Computed values

the reaction Ru(C6H6)* + O* → Ru* + cyclo[CH(O)CHCHCHCHCH]* on Ru(0001) by r2SCAN+rVV10//rev-vdW-DF2 (remark: the same calculation in rev-vdW-DF2 missed its lab check; the saddle is only one stage's, and another may be higher; the barrier may be too low, as DFT didn't follow the whole path; DFT didn't follow the whole path) -> activation barrier from the separately adsorbed reactants 2.43 eV